Simulation summary

Calculations on Ti₃OsIr in I4mm with DFT (r2SCAN) yield a bulk modulus of 216 GPa. With SCAN, we obtain for K₄CaRhNb₄O₁₅ in P4/m (remark: the magnetic order is undecided) a magnetic moment per atom of 0.04 μB per atom.